[diffusion Monte Carlo on cohesion (with LDA's fixed nodes)] scandium thiophosphate [C2/c, No. 15]: diffusion Monte Carlo cohesive energy = 4.20 eV atom⁻¹
[diffusion Monte Carlo on cohesion (with LDA's fixed nodes)] Rb2BaI4 [I-42d]: diffusion Monte Carlo cohesive energy = 3.22 eV atom⁻¹
[diffusion Monte Carlo on cohesion (with LDA's fixed nodes)] Mg2C3 [Pnnm]: diffusion Monte Carlo cohesive energy = 5.05 eV atom⁻¹
[diffusion Monte Carlo on cohesion (with LDA's fixed nodes)] AlSiCN [P3m1, No. 156]: diffusion Monte Carlo cohesive energy = 6.10 eV atom⁻¹
[diffusion Monte Carlo on cohesion (with LDA's fixed nodes)] wurtzite MgTe [P63mc]: diffusion Monte Carlo cohesive energy = 3.10 eV atom⁻¹ [lab value: MgTe (phase not stated): cohesive energy 571 kJ/mol (heats of formation)]
[diffusion Monte Carlo on cohesion (with LDA's fixed nodes)] Cs3SI [Cmcm, No. 63]: diffusion Monte Carlo cohesive energy = 2.75 eV atom⁻¹
[diffusion Monte Carlo on cohesion (with LDA's fixed nodes)] cristobalite-type phosphorus oxynitride [I2_12_12_1, No. 24]: diffusion Monte Carlo cohesive energy = 4.91 eV atom⁻¹
[diffusion Monte Carlo on cohesion (with LDA's fixed nodes)] BaB5O7N [P2_1, No. 4]: diffusion Monte Carlo cohesive energy = 6.67 eV atom⁻¹
[diffusion Monte Carlo on cohesion (with LDA's fixed nodes)] Ba2AsI [R-3m]: diffusion Monte Carlo cohesive energy = 3.81 eV atom⁻¹
[diffusion Monte Carlo on cohesion (with LDA's fixed nodes)] Sr2AlSbO6 [Fm-3m]: diffusion Monte Carlo cohesive energy = 5.43 eV atom⁻¹
[diffusion Monte Carlo on cohesion (with LDA's fixed nodes)] MgB2C2 [Pnnm]: diffusion Monte Carlo cohesive energy = 5.98 eV atom⁻¹
[diffusion Monte Carlo on cohesion (with LDA's fixed nodes)] yttrium borate [Pnma, No. 62]: diffusion Monte Carlo cohesive energy = 7.20 eV atom⁻¹
[diffusion Monte Carlo on cohesion (with LDA's fixed nodes)] BO [Pnnm]: diffusion Monte Carlo cohesive energy = 6.37 eV atom⁻¹
[diffusion Monte Carlo on cohesion (with LDA's fixed nodes)] SrHI [P4/nmm]: diffusion Monte Carlo cohesive energy = 3.19 eV atom⁻¹
[diffusion Monte Carlo on cohesion (with LDA's fixed nodes)] (KrF2)2·HF [Cm]: diffusion Monte Carlo cohesive energy = 1.12 eV atom⁻¹
[diffusion Monte Carlo on cohesion (with LDA's fixed nodes)] arsenolite (arsenic trioxide) [Fd-3m, No. 227]: diffusion Monte Carlo cohesive energy = 4.09 eV atom⁻¹ [lab value: cohesive energy 4.1007 eV per atom (arsenolite, 0 K)]